First-principles data

transition-state theory on ωB97M-V//r²SCAN+rVV10 gives the reaction OH* + MeSO3H → O3SMe* + H2O (MeSO3H = methanesulfonic acid) on SiOCH, modeled as methylated amorphous SiO2 with 2.8 Si-CH3 and 1.4 OH per nm² (surface cell area 1.45 nm², p = 10 Pa) (remark: not checked against measurements; one patch of a glass that a learned potential made; the slab may have a lower form) an EA (Arrhenius) for volatile product desorption at 250 °C of 0.26 eV and a log10 of the first-order rate constant for desorption of the gaseous product in s⁻¹ at 250 °C of 11.7.